Calculations on AsBiMg2O6 (space group Cmcm, no. 63) with r2SCAN+rVV10 yield a volume of 12.9 Å³/atom.